Crystal	Symmetry	Functional	Imaginary part of the dielectric constant due to interband transitions at 0.5 eV	Imaginary part of the dielectric constant due to interband transitions at 0.75 eV	Imaginary part of the dielectric constant due to interband transitions at 1 eV	Imaginary part of the dielectric constant due to interband transitions at 1.25 eV	Imaginary part of the dielectric constant due to interband transitions at 1.5 eV	Imaginary part of the dielectric constant due to interband transitions at 2 eV
tetragonal PdNiCaP2	I-4m2	r²SCAN	25	15	16	12	12	11